{"formula": "thermal ALD of CuAl2 on Al/Cu-terminated θ-CuAl2(101) from Cu(hfac)(cod), then Al(N(CH3)2)3, then H2", "case": "doses: 10 Pa for 2 s then 100 Pa for 10 s then 100 Pa for 10 s, with 5 s purges, cod: 1,5-cyclooctadiene, hfac: hexafluoroacetylacetonate", "xc": "a mean-field microkinetic model on RPBE//rev-vdW-DF2 (worse than guessing on published processes)", "remark": "this model missed its lab check; the precursor already loosens a ligand as it lands; the model has no sink for the precursor's carbon, so any that stays limits growth; saturation is unsure, as dense layers rebuild the surface; no growth of CuAl2, with solid C favoured; that may be false, as this functional puts deposition too far uphill", "net Al growth per cycle (100 °C) [atoms/nm²]": 0.018, "net Cu growth per cycle (100 °C) [atoms/nm²]": 0.021, "net Al growth per cycle (200 °C) [atoms/nm²]": 0.00, "net Cu growth per cycle (200 °C) [atoms/nm²]": 0.00}
{"formula": "amorphous InGaZnO₄ slab bearing 6.9 OH per square nanometer of surface", "case": "band of the bend of OH bonded to Ga and In (the higher in wavenumber of 2 such; one mode per cell) at the reacting site after the step O-H* + TiCl4 → O-TiCl3* + HCl, 1.2 nm² cell", "xc": "PBEsol", "remark": "not checked against measurements; one small patch, and a learned potential made the glass; the product may have lower forms", "infrared intensity (per cell, field normal to the surface) [km/mol]": 0.1}
{"formula": "monoclinic HfO₂", "sg": "P2₁/c", "case": "C(O)-La(Hf), charge -1, on the O site with 4 Hf at 2.14 to 2.25 Å", "xc": "r²SCAN", "Bader charge of O (mean over 2 atoms 2.4 Å from the defect's centre) [e]": -1.34, "Bader charge of Hf (mean over 2 atoms 2.6 Å from the defect's centre) [e]": 2.49, "Bader charge of O (one atom 2.7 Å from the defect's centre) [e]": -1.17, "Bader charge of Hf (one atom 2.9 Å from the defect's centre) [e]": 2.58, "Bader charge of O (one atom 2.9 Å from the defect's centre) [e]": -1.29, "Bader charge of O (one atom 3.0 Å from the defect's centre) [e]": -1.35}
{"formula": "Si₂Cl₆(ads) → SiCl₂SiCl₃(ads) + Cl(ads) on Si-terminated NiSi₂(111), CH₂CHCH₂-precovered at 5.2 nm⁻²", "case": "1.15 nm² cell", "xc": "harmonic transition-state theory on rev-vdW-DF2", "remark": "this method missed its lab check on clean surfaces' barriers; the surface itself rearranges; the layer has a lower arrangement that the search missed; the search may have missed a lower arrangement of the layer; the barrier may be too low, as DFT didn't follow the whole path; may be too fast, as any rise to the separated fragments isn't counted", "log10 of the forward rate constant in s⁻¹ (200 °C)": -9.1, "log10 of the forward rate constant in s⁻¹ (300 °C)": -5.3, "log10 of the forward rate constant in s⁻¹ (400 °C)": -2.6}
{"formula": "gas-phase dissociative ionization e⁻ + Se(NEt2)(OH) → Se(OH)⁺ + NEt2 + 2 e⁻", "xc": "CCSD(T)//ωB97X-D3(BJ)", "remark": "not checked against measurements", "thermochemical threshold energy at 0 K [eV]": 11.44}
{"formula": "(0001) LaF₃", "case": "ligand transfer F* + NbCl5 → Cl* + NbFCl4, which hands Cl to a top La atom (originally bonded to 9 F), 1.33 nm² cell", "xc": "r2SCAN+rVV10", "zero-point correction to the activation barrier (from the adsorbed state) [eV]": 0.01, "zero-point correction to the transition-state energy (relative to the separated reactants) [eV]": 0.04, "zero-point correction to the adsorption energy before reaction [eV]": 0.03, "zero-point correction to the reaction energy (from the separated reactants to the separated products) [eV]": 0.01}
{"formula": "Be-doped GaAlAs₂ (P-4m2, 3.12% of Ga sites substituted, 3.4×10²⁰ cm⁻³)", "case": "ordered alloy, periodic array of neutral dopants, at the undoped r2SCAN lattice, no spin-orbit coupling", "xc": "TASK on r2SCAN geometries", "remark": "the same calculation in HSE06 missed its lab check", "theoretical change in the band gap (undoped host with as many holes in jellium) [eV]": 0.007, "optical effective mass (undoped host with as many holes in jellium) [m_e]": 0.465, "unscreened plasma energy (undoped host with as many holes in jellium) [eV]": 1.01}
{"formula": "Si₂N₂O", "case": "recoiling Si atom, sinoite structure, axes c < b < a, bonded to 3 N and 1 O, 200-atom cell at 0 K, kicked along [-0.32 1 -0.84], 36° from pointing at a bonded neighbour, on a line that passes 1.0 Å from the O atom 3.6 Å ahead", "xc": "r2SCAN molecular dynamics", "greatest kinetic energy of any other atom (after a recoil of 11.9 eV) [eV]": 2.4, "greatest kinetic energy of any other atom (after a recoil of 17.2 eV) [eV]": 3.4, "greatest kinetic energy of any other atom (after a recoil of 20.6 eV) [eV]": 4.0, "greatest kinetic energy of any other atom (after a recoil of 24.8 eV) [eV]": 4.7, "greatest kinetic energy of any other atom (after a recoil of 27.1 eV) [eV]": 5.0, "greatest kinetic energy of any other atom (after a recoil of 29.7 eV) [eV]": 5.4}
{"formula": "single silicon atom adsorbed on a suspended InSe monolayer", "xc": "r2SCAN+rVV10", "remark": "the same atoms are lower as another defect; not checked against measurements", "formation energy when neutral (from diamond-structure Si) [eV]": 3.36}
{"formula": "α-quartz SiO₂(0001) slab at a geminal hydroxyl coverage of 9.7 OH/nm²", "case": "etch step (*O)2SiF2 + HF(g) + MeOH(g) → (*O)SiF3 + *OH + CH3OH(g) (HF breaking the Si-O back bond, with MeOH as the proton's relay), 1.44 nm² cell", "xc": "r2SCAN+rVV10", "remark": "not checked against measurements; a better way to the gas may need less", "desorption energy of the gaseous product [eV]": 0.57}
{"formula": "interstitial O near the interface of Al2SiO5 on GaN(0001)", "case": "1.3 Å into the GaN from interface 2, the N face, (000-1), of GaN against Al2SiO5, bonded to 4 Ga at charge +2, bonded to 3 Ga at charge -2", "xc": "TASK", "remark": "one site in one model; includes a wider rearrangement of the stack; the defect moves or rebonds away from this site; its depth differs with its charge; the same calculation in HSE06 missed its lab check", "transition level above valence band of GaN (+2/0) [eV]": 0.98}
{"formula": "Si vacancy on the Si-terminated (101) surface of C11b WSi₂", "case": "ideal cut, lowest-energy termination", "xc": "r2SCAN + transition-state theory with r2SCAN vibrations", "remark": "this method missed its lab check on pure metals' adatoms; this ideal face wouldn't be stable in equilibrium", "log10 of the defect's own diffusion coefficient in cm²/s at 300 °C (across [010])": -14.2}